DFT results

Within HSE06, a carbon-for-gallium substitution (C_Ga) in gallium antimonide (GaSb) (charge state +1) is found to have a C–Sb interatomic distance (4 closest Sb neighbours) of 2.31 Å and a stretching force constant between carbon and each of its 4 nearest antimony atoms of 4.4 eV/Å².